Computed values

AlGaNP (space group Pc), 2 + 2 superlattice / r2SCAN+D3(BJ) / computed band gap: 0.0 eV
PbI2, sheet, two layers, parallel, I over I / HSEsol / computed band gap: 3.1 eV
tetragonal Al2PAs (space group P-4m2, No. 115) / DFT-PBE / computed band gap: 1.3 eV
kesterite-type copper zinc tin sulphide / DFT-PBE / computed band gap: 0.2 eV
cubic KTlTeCl6 (space group F-43m, No. 216), 1/1 SL / DFT-HSE06 / computed band gap: 3.1 eV
monoclinic HfSeTe (space group C2/m, No. 12) / r2SCAN+D3(BJ)-ATM / computed band gap: 0.0 eV
HfVSiGe (space group Pmm2) / MS2 / computed band gap: 0.0 eV
Al2SbAs (space group P-4m2), 1 + 1 superlattice / DFT-PBE / computed band gap: 0.7 eV
monoclinic SnGe3S2TeSe (space group Pm, No. 6), 1/1 SL / GW (G₀W₀@PBE) / computed band gap: 0.6 eV
InS, sheet, two layers, turned 180°, S over a hollow / LDA (VWN) / computed band gap: 1.1 eV
PtSSe, 2D sheet, 2L, θ = 180°, Se atop S / DFT-HSE06 / computed band gap: 1.6 eV
Cs2Ta2Se3S3 (space group P3m1), 2 + 2 superlattice / DFT-PBE / computed band gap: 0.2 eV